{"compound": "NiTa2F12", "space_group": "No. 2", "method": "DFT-HSE06", "calculated band gap [eV]": 6.3}
{"compound": "CaGeAs2O8", "space_group": "C2/m", "method": "LC-ωPBE", "calculated band gap [eV]": 10.3}
{"compound": "Cs2O", "space_group": "No. 166", "expt.": "Cs2O (phase not stated): band gap 2.0 eV (film, n-doped surface layer)", "method": "vdW-DF-cx", "calculated band gap [eV]": 1.1}
{"compound": "Hf3NbO8", "space_group": "No. 65", "system": "+1% uniaxial strain parallel to [001]", "method": "DFT-HSE06", "remark": "doubtful: a missing or small moment may come from starting with too little spin, or none", "calculated band gap [eV]": 0.0}
{"compound": "HfTaMn2", "space_group": "No. 225", "method": "PBEsol+DMFT", "calculated band gap [eV]": 0.0}
{"compound": "ZnCdGe2P2As2", "space_group": "No. 5", "system": "applied [010]–[100] shear of +4.5%", "method": "DFT-HSE06", "calculated band gap [eV]": 1.1}
{"compound": "CaSn2Se3", "space_group": "No. 71", "method": "DFT-HSE06", "calculated band gap [eV]": 0.9}
{"compound": "SrNiGa2", "space_group": "Cmcm", "method": "DFT-r2SCAN", "calculated band gap [eV]": 0.0}
{"compound": "CaPdPO6", "space_group": "P312", "system": "on the lattice of BaPdPO6", "method": "DFT-r2SCAN", "calculated band gap [eV]": 0.0}
{"compound": "Hg2SnSiAs4", "space_group": "No. 40", "method": "DFT-HSE06", "calculated band gap [eV]": 0.0}
{"compound": "WCu5", "space_group": "No. 38", "system": "-4.5% biaxial strain parallel to (100), zero out-of-plane strain", "method": "EV93", "calculated band gap [eV]": 0.0}
{"compound": "weberite-type Gd3NbO7", "space_group": "No. 20", "system": "pressurized to 10 GPa", "method": "DFT-HSE06", "calculated band gap [eV]": 4.1}